First-principles data

| crystal | system | method | result |
|---|---|---|---|
| Rh | (111) film, about 11 Å thick, with Pt for the outermost Rh | GGA-PBEsol | work function 5.66 eV |
| monoclinic InTaO₄(010) | 11.6 Å film | r2SCAN meta-GGA | electron affinity 3.57 eV |